Computed values

## gas-phase reaction In(OtBu)3 + NH3 → In(NH2)(OtBu)2 + tBuOH
CCSD(T)//PBE0-D3(BJ) results
remark: not checked against measurements
ΔH_298K for the reaction: 29.3 kJ/mol

## the gas-phase ligand exchange WF6 + BCl3 → WClF5 + BCl2F
r²SCAN-D4//ωB97X-D3(BJ) results
remark: not checked against measurements
298 K reaction enthalpy: -22.7 kJ/mol

## gas-phase reaction HF + cyclo[OSiH2OSiH2OSiH2] → HOSiH2OSiH2OSiH2F, second reactant: a molecular model of a siloxane ring of three Si; surface modeled: silica
CCSD(T)//ωB97X-D3(BJ) results
remark: not checked against measurements
298 K reaction enthalpy: -54.5 kJ/mol

## the gas-phase reaction SnH3(NEt2) → SnH4 + EtN=CHMe
PBE0-D3(BJ) results
remark: not checked against measurements
ΔH_298K for the reaction: 63.1 kJ/mol
reaction entropy at a temperature of 298 K and a pressure of 1 bar: 150 J/(mol K)

## reaction TiCl₄(g) + SiH₃N(CH₃)₂(g) → Ti(N(CH₃)₂)Cl₃(g) + SiH₃Cl(g) (ligand exchange)
ωB97M-V//ωB97X-D3(BJ) results
remark: not checked against measurements
298 K reaction enthalpy: -15.6 kJ/mol
Gibbs free energy of reaction at 100 °C and 1 bar: -17.3 kJ/mol
Gibbs free energy of reaction at 200 °C and 1 bar: -17.3 kJ/mol
Gibbs free energy of reaction at 300 °C and 1 bar: -17.3 kJ/mol
Gibbs free energy of reaction at 400 °C and 1 bar: -17.3 kJ/mol

## gas-phase reaction Mn(iPr-amd)2 + H2O → Mn(OH)(iPr-amd) + HiPr-amd, iPr-amd: N,N'-diisopropylacetamidinato
ωB97M(2)//PBE0-D3(BJ) results
remark: not checked against measurements
ΔH_298K for the reaction: 56.4 kJ/mol

## gas-phase reaction Al(CH3)2Cp → Al(CH3)2 + Cp
r²SCAN+rVV10//PBE0-D3(BJ) results
remark: not checked against measurements
ΔH_298K of reaction: 320.9 kJ/mol

## gas-phase reaction Al(CH3CH(CH3)O)(CH3)2 + Si(OCH3)(OSiH3)3 → Al(OSi(OSiH3)3)(CH3)2 + CH3CH(CH3)OCH3, second reactant: a molecular model of a methoxy group; surface modeled: silica
r²SCAN-D4//ωB97X-D3(BJ) results
remark: not checked against measurements; the new group bends back onto the metal, which a surface may not allow
298 K reaction enthalpy: -47.8 kJ/mol

## gas-phase reaction HfI4 + Si(OH)(OSiH3)3 → Hf(OSi(OSiH3)3)I3 + HI, second reactant: a molecular model of a lone silanol; surface modeled: silica
r²SCAN-D4//ωB97X-D3(BJ) results
remark: not checked against measurements
298 K reaction enthalpy: -31.3 kJ/mol

## homogeneous gas reaction RuO₄ + H₂ → RuH(O)₃(OH) (addition route)
r²SCAN-D4//ωB97X-D3(BJ) results
remark: not checked against measurements; a species has a lower, rearranged form
298 K reaction enthalpy: 63.2 kJ/mol

## gas-phase reaction TaEt5 + H2O → TaEt4(OH) + C2H6
CCSD(T)//PBE0-D3(BJ) results
remark: not checked against measurements
ΔH_298K for the reaction: -173.4 kJ/mol

## gas-phase oxidative addition RhCp(CO) + H2 → RhH2Cp(CO)
PW6B95-D3(BJ)//ωB97X-D3(BJ) results
remark: the same calculation in ωB97M-V missed its lab check on transition metals' reaction enthalpies
298 K reaction enthalpy: -141.9 kJ/mol

## gas-phase reaction LaF3 + NH3 → LaF2(NH2) + HF
r²SCAN-D4//PBE0-D3(BJ) results
remark: not checked against measurements
ΔH_298K for the reaction: 144.9 kJ/mol

## gas-phase reaction CH3CH(CH3)NCCHNC(CH3)CH3 → CH3C(CH3)NCH + CH3CH(CH3)NC
RPBE//PBE0-D3(BJ) results
remark: not checked against measurements
ΔH_298K of reaction: 160.2 kJ/mol

## the gas-phase reaction Ta(NtBu)Et3 → Ta(NtBu)HEt2 + C2H4
ωB97M(2)//PBE0-D3(BJ) results
remark: not checked against measurements
ΔH_298K for the reaction: 120.8 kJ/mol

## the gas-phase ligand exchange Al(CH3)3 + BH3 → AlH(CH3)2 + BH2CH3
ωB97M-V//ωB97X-D3(BJ) results
remark: not checked against measurements
298 K reaction enthalpy: -12.3 kJ/mol
Gibbs free energy of reaction at 100 °C and 1 bar: -21.3 kJ/mol
Gibbs free energy of reaction at 200 °C and 1 bar: -24.0 kJ/mol
Gibbs free energy of reaction at 300 °C and 1 bar: -26.7 kJ/mol
Gibbs free energy of reaction at 400 °C and 1 bar: -29.5 kJ/mol

## gas-phase reaction HfCpCl3 + Si(OH)(NH2)3 → Hf(OSi(NH2)3)CpCl2 + HCl, second reactant: a molecular model of a silanol on nitride; surface modeled: silicon nitride
r²SCAN-D4//ωB97X-D3(BJ) results
remark: not checked against measurements
298 K reaction enthalpy: -4.4 kJ/mol

## vapor-phase conversion of TaBr₅ and Al(C₂H₅)₃ into Ta(C₂H₅)Br₄ and Al(C₂H₅)₂Br by exchange of ligands
PBE0-D3(BJ)//ωB97X-D3(BJ) results
remark: not checked against measurements
298 K reaction enthalpy: -55.4 kJ/mol

## gas-phase reaction RhH(PF3)4 → RhH(PF3)3 + PF3
PBE0-D3(BJ) results
remark: not checked against measurements
ΔH_298K of reaction: 134.6 kJ/mol
entropy change on reaction at a temperature of 298 K and a pressure of 1 bar: 205 J/(mol K)

## vapor-phase conversion of Al(CH₃)₂Cl and BH₃ into AlH(CH₃)Cl and BH₂CH₃ by exchange of ligands
r²SCAN-D4//ωB97X-D3(BJ) results
remark: not checked against measurements
298 K reaction enthalpy: -9.0 kJ/mol

## gas-phase reaction Rh(allyl)(cod) + H2 → RhH(cod) + propene, cod: 1,5-cyclooctadiene
CCSD(T)//PBE0-D3(BJ) results
remark: not checked against measurements
ΔH_298K for the reaction: 115.1 kJ/mol

## gas-phase reaction TaCl4(OEt) → TaCl4(OH) + C2H4
ωB97M-V//PBE0-D3(BJ) results
remark: not checked against measurements
ΔH_298K for the reaction: 82.3 kJ/mol
ΔrG (298 K, 1 bar): 36 kJ/mol
ΔrG (500 K, 1 bar): 3 kJ/mol
ΔrG (700 K, 1 bar): -32 kJ/mol

## the gas-phase reaction BMe2(OiPr) → BHMe2 + Me2CO
CCSD(T)//PBE0-D3(BJ) results
remark: not checked against measurements
ΔH_298K for the reaction: 197.0 kJ/mol

## gas-phase silylation reaction InCl₃ + Si₂H₆ → In(SiH₃)Cl₂ + SiH₃Cl
PW6B95-D3(BJ)//ωB97X-D3(BJ) results
remark: not checked against measurements
298 K reaction enthalpy: -35.6 kJ/mol

## gas-phase reaction Ge(hmds)2 + NH3 → Ge(NH2)(hmds) + SiMe3(NHSiMe3), hmds: bis(trimethylsilyl)amido
ωB97M-V//PBE0-D3(BJ) results
remark: not checked against measurements
ΔH_298K for the reaction: -8.7 kJ/mol
ΔrG (298 K, 1 bar): -33 kJ/mol
ΔrG (500 K, 1 bar): -50 kJ/mol
ΔrG (700 K, 1 bar): -68 kJ/mol

## the gas-phase reaction RuO4 → RuO2 + O2
rev-vdW-DF2//PBE0-D3(BJ) results
remark: not checked against measurements
ΔH_298K of reaction: 419.9 kJ/mol

## the gas-phase abstraction Ru(EtCp)(dmpd) + CH3 → Ru(cyclo[C(CHCH3)CHCHCHCH])(dmpd) + CH4, dmpd: 2,4-dimethylpentadienyl
PBE0-D3(BJ)//ωB97X-D3(BJ) results
remark: the same calculation in ωB97M-V missed its lab check on transition metals' reaction enthalpies
298 K reaction enthalpy: -66.3 kJ/mol

## gas-phase reaction SiMe3(nPr) → SiHMe3 + propene
ωB97M(2)//PBE0-D3(BJ) results
remark: not checked against measurements
ΔH_298K for the reaction: 118.3 kJ/mol

## gas-phase reaction Se(OtBu)2 + NH3 → Se(NH2)(OtBu) + tBuOH
ωB97M-V//PBE0-D3(BJ) results
remark: not checked against measurements
ΔH_298K for the reaction: -2.5 kJ/mol
ΔrG (298 K, 1 bar): -14 kJ/mol
ΔrG (500 K, 1 bar): -24 kJ/mol
ΔrG (700 K, 1 bar): -34 kJ/mol

## the gas-phase reaction TiCp2Me2 + H2O → TiCp2Me(OH) + CH4
ωB97M-V//PBE0-D3(BJ) results
remark: not checked against measurements
ΔH_298K for the reaction: -134.0 kJ/mol
ΔrG (298 K, 1 bar): -131 kJ/mol
ΔrG (500 K, 1 bar): -129 kJ/mol
ΔrG (700 K, 1 bar): -127 kJ/mol

## the gas-phase reaction ZnCl(NEtMe) → ZnHCl + MeN=CHMe
r²SCAN-D4//PBE0-D3(BJ) results
remark: not checked against measurements
ΔH_298K for the reaction: 76.8 kJ/mol

## gas-phase reaction Al(OMe)3 + H2O → Al(OH)(OMe)2 + MeOH
r²SCAN-D4//PBE0-D3(BJ) results
remark: not checked against measurements
ΔH_298K for the reaction: -2.8 kJ/mol